{"formula": "tantalum disilicide", "sg": "#180", "case": "Cdᵢ migration", "xc": "DFT-r2SCAN", "magnetic moment of Cd in the lowest-energy state [Bohr magnetons]": 0, "defect relaxation volume in the ground state [Å³]": 26.3, "shortest Cd-Si distance in the lowest-energy state [angstrom]": 2.52, "shortest Cd-Ta distance in the lowest-energy state [angstrom]": 2.72}